First-principles data

Compound & Space group & Functional & Occupation n_3d per Mn atom & Occupied Mn 3d band center relative to the Fermi level [eV] & Occupation n_2p per C atom & Occupied C 2p band center relative to the Fermi level [eV] \\
\hline
Mn2C & Pbcn & r²SCAN & 5.6 & -2.53 & 3.5 & -5.07 \\